Calculated properties

NbMn [Pm-3m, No. 221] by r²SCAN+DMFT at 600 K with a fixed double counting, paramagnetic, with an assumed rate for phonons (remark: with mostly assumed scattering) => DMFT resistivity at 600 K 26 micro-ohm cm, paramagnetic-state thermoelectric power at 600 K from dynamical mean-field theory 5 uV/K
Nb4Cr2Si5 [Ibam, No. 72] by r2SCAN meta-GGA => largest atom-resolved magnetic moment 2.05 Bohr magnetons, magnetisation μ_0M 0.00 T, abs(P(E_F)) 0.00 %, energy by which FM order is favored over the best competing order -98 meV per magnetic atom
La3Cu3Sb4 [I-43d, No. 220] by r2SCAN meta-GGA => fractional four-phonon contribution to the inverse lifetime of heat-carrying phonons at room temperature from Boltzmann transport theory at the r2SCAN level 8.4 %
BaSnSi3O9 (10-11) [P-6c2, No. 188] by r2SCAN meta-GGA (remark: perhaps lowered by a distortion) => surface energy 1.48 J m-2
La4CoSn [C2/m, No. 12] by r2SCAN meta-GGA => volume 30.0 Å^3/atom
CdAlSbTe [R3m, No. 160] by HSE06+D3 => volume 30.5 Å^3/atom
UMn [I2_13, No. 199] by r2SCAN meta-GGA => D_calc 13.87 g cm⁻³, signed distance to the hull of all other phases (positive above) 208 meV atom⁻¹, cohesion energy 4.25 eV/atom, N(E_F) 1.42 per eV per atom
YMg4Pd [Pmma, No. 51] by r2SCAN meta-GGA => volume 22.4 Å^3/atom
Ba2Ta2O7 [Cmcm, No. 63] by HSE06 hybrid DFT => volume 14.8 Å^3/atom
CuInSiSe4 [I-4, No. 82] by r2SCAN meta-GGA => theoretical E_g 1.41 eV
GaAl2N3 [Cmc2_1, No. 36], temperature: 300, grain: 20 by r2SCAN meta-GGA => largest eigenvalue of κ_lat (r2SCAN, phonon BTE, T = 300 K) 116.85 W/m-K, lattice contribution to the thermal conductivity at room temperature (directional average, single isotope per element, r2SCAN + BTE) 115.42 W/m-K, fractional four-phonon contribution to the inverse lifetime of heat-carrying phonons at room temperature from Boltzmann transport theory at the r2SCAN level 1.7 %, Λ_50 at room temperature (phonon BTE, r2SCAN) 674.0 nm, r2SCAN phonon thermal conductivity in the a direction at room temperature from Boltzmann transport theory 105.68 W/m-K, lattice thermal conductivity along the b axis at room temperature (BTE, r2SCAN) 111.48 W/m-K
FePS [P2_1/c, No. 14], wavelength: 850, thickness: 800, diameter: 10, bias: 2.8, gap: HSE06, bands: semilocal by a photodiode's simulation (drift-diffusion, with HSE06's gap and AMSET on r²SCAN's bands) (remark: for evenly absorbed light, since the calculation absorbs none) => photodiode cut-off frequency 12.08 GHz, saturation current density J_sat 9720.4 A/cm²